{"compound": "V6TeSe", "space_group": "P3, #143", "method": "BLYP", "DOS near EF (about ±0.4 eV) [states/eV per atom]": 0.664}
{"compound": "Ti-Co-Ni compound Ti4CoNi3", "space_group": "Cm, #8", "system": "Cm ordered phase, 25% dissimilar pairs", "method": "DFT-HSE06", "DOS near EF (about ±0.4 eV) [states/eV per atom]": 0.471}
{"compound": "Sr3In2O4Te2", "space_group": "R-3m, #166", "system": "cell parameters taken from Sr3Bi2O4Te2", "method": "HSE06+D3(BJ)", "DOS near EF (about ±0.4 eV) [states/eV per atom]": 0.153}
{"compound": "Pt-Cu-Sn-Pb compound Pt6Cu8SnPb", "space_group": "P-1, #2", "method": "DFT-HSE06", "DOS near EF (about ±0.4 eV) [states/eV per atom]": 0.235}
{"compound": "Sn6Ge5Si", "space_group": "P3m1, #156", "system": "-2.4% biaxial strain parallel to (0001)", "method": "DFT-HSE06", "DOS near EF (about ±0.4 eV) [states/eV per atom]": 0.140}
{"compound": "ZrSn3S7Te", "space_group": "P3m1, #156", "system": "cell parameters taken from TiSn3S7Te", "method": "DFT (LDA)", "DOS near EF (about ±0.4 eV) [states/eV per atom]": 0.185}
{"compound": "Ru2CuAl6", "space_group": "C2/c", "system": "-0.5% uniaxial strain along [010]", "method": "DFT-HSE06", "DOS near EF (about ±0.4 eV) [states/eV per atom]": 0.382, "strain energy [meV per atom]": 0.095, "σ (uniaxial, tension positive) [GPa]": -0.427}
{"compound": "CrBiS2", "space_group": "C2/m", "method": "DFT (LDA)", "DOS near EF (about ±0.4 eV) [states/eV per atom]": 0.257, "largest single-site spin moment (m_max) [μ_B]": 3.143}
{"compound": "ZrCoGe", "space_group": "Pnma", "system": "-0.5% biaxial strain in the (001) plane", "method": "DFT-PBEsol", "DOS near EF (about ±0.4 eV) [states/eV per atom]": 0.721, "strain energy [meV per atom]": 0.619, "mean in-plane stress σ∥ (positive = tensile) [GPa]": -1.335}
{"compound": "La2Pd3PtAgGa3", "space_group": "Cm, #8", "system": "-3% biaxial strain parallel to (001)", "method": "DFT-HSE06", "DOS near EF (about ±0.4 eV) [states/eV per atom]": 0.359}
{"compound": "ZrNbCAs", "space_group": "P-3m1, #164", "system": "+2.4% biaxial strain parallel to (10-10)", "method": "DFT-PBEsol", "DOS near EF (about ±0.4 eV) [states/eV per atom]": 0.388, "strain energy [meV per atom]": 15.37, "mean in-plane stress σ∥ (positive = tensile) [GPa]": 7.266}
{"compound": "NbW2CoAl2", "space_group": "Pmma", "method": "DFT (LDA)", "DOS near EF (about ±0.4 eV) [states/eV per atom]": 0.804}